Crystal & Space group & Method & Result & expt. \\
\hline
SbSeOF7 & P-1 & r2SCAN+D4 & formation energy -2.0 eV per atom & - \\
LaRh & Cmcm & DFT (PBE) & formation energy -0.7 eV per atom & formation enthalpy -113 kJ/mol (298 K, high temperature calorimetry) \\
rhombohedral SnP3 & R-3m & optB86b-vdW & density 4.19 g/cm³; energy above competing phases -19 meV/atom; states at Fermi level 0.24 per eV per atom & density 4.1 g/cm³ (273 K) \\
tetragonal MgAl2Te4 & I-4 & r2SCAN+rVV10 & density 4.34 g/cm³; energy above competing phases -19 meV/atom; cohesive energy 3.45 eV/atom & - \\
rhombohedral Rb2Ge2O3 & R-3m & HSE06 hybrid DFT & theoretical least direct gap 2.03 eV & - \\
orthorhombic BaSi6N8 & Imm2 & r2SCAN meta-GGA & formation energy -1.3 eV per atom & - \\
B1 BeO & - & r2SCAN meta-GGA & density 3.51 g/cm³; energy above competing phases 504 meV/atom; cohesive energy 5.79 eV/atom & BeO (P63mc): cohesive energy 6.09 eV per atom; BeO (bromellite, P63mc): density 3.02 g/cm³ \\
tetragonal Sr2PtH4 & I4/mmm & HSE06 hybrid DFT & theoretical band gap 1.4 eV & - \\